[r2SCAN+rVV10] TiN (100), bare, (dimethylamino)dimethyl(3,3,3-trifluoropropyl)silane adsorbed, surface cell area 1.16 nm²: change in the cell's dipole moment on adsorption (positive if its positive end points outward) = 0.41 e Å, change in work function on adsorption = -0.66 eV, zero-point correction to the adsorption energy = 0.04 eV, harmonic entropy of adsorption (250 °C, 1 bar) = -234 J/(mol K)